When tetragonal Fe$_8$Co$_2$SnGe (space group I4/mmm) is calculated with r2SCAN+rVV10, the DOS within ~0.4 eV of E$_F$ is 0.614 states/eV per atom, the degree of spin polarisation around E$_F$ is -46.32 % and the maximum atom-resolved spin moment is 2.973 Bohr magnetons.

When orthorhombic ScPtPdIn (space group Imm2) is calculated with LAK, the DOS within ~0.4 eV of E$_F$ is 0.454 states/eV per atom.